Simulation summary

Q: What does PET-MAD-S 1.6 (machine-learned potential) give for Ag₂CuAl in P4mm, tetragonal (remark: doubtful: it relaxed to a cell whose proportions differ from the given one's by over 8%)?
A: The formation energy is -0.04 eV/atom.

Task: estimate the r2SCAN meta-GGA result for CsZnAs in P6̄m2, hexagonal.
Answer: formation energy -0.57 eV/atom

Task: estimate the HSE06 hybrid DFT result for AgPd3Au2Sn8 in Pm (remark: doubtful: it includes the strain energy of another functional's geometry).
Answer: formation energy -0.31 eV/atom

Task: estimate the r2SCAN meta-GGA result for InAlSe₂ in C2/c, monoclinic.
Answer: formation energy -0.81 eV/atom